First-principles data

Compound	Space group	System	Functional	Remark	Ionisation energy [eV]
rhombohedral ordered PbS0.8Se0.2(11-20) surface	R-3m	film thickness 8.6 Å	DFT (PBE)	-	4.67
tetragonal ordered MgS0.5Se0.5(110) surface	P4/mmm	film thickness 13.3 Å	r2SCAN+rVV10	-	5.69
orthorhombic Ti2N2O(110) surface	Cmc2_1	film thickness 5.2 Å	DFT (PBE)	-	4.88
CsCl	-	(001) film, about 11 Å thick, with Rb for the outermost Cs	DFT (PBE)	-	5.90
monoclinic ordered WSe1.5S0.5	Cm	two-dimensional structure, 2L	r2SCAN+D3(BJ)	doubtful	5.50
trigonal MgZnSSe(11-20) surface	P3m1	film thickness 16.1 Å	DFT-LDA	-	6.17
As2Se3	-	sheet	r2SCAN meta-GGA	-	5.19
zinc blende tin monocarbide(110) surface	-	film thickness: 8.9 Å, termination: H	DFT (PBEsol)	-	4.50